Simulation summary

Task: estimate the r2SCAN+rVV10 result for a surface O atom (bonded to 3 Ir, and to Al of the adsorbate; 0.1 Å above the adsorbate-free surface's top heavy atom) beside intact adsorbed AlMe2Cl on Ir(111) with one fcc-bound O atom per four top-layer Ir atoms (2×2 periodicity) (coverage 0.98 per nm²) (remark: at best metastable, as a reacted form is lower).
Answer: shortest bond length O-Ir 2.11 Å, longest bond length O-Ir 2.14 Å and bond length O-Al (to the adsorbate) 1.85 Å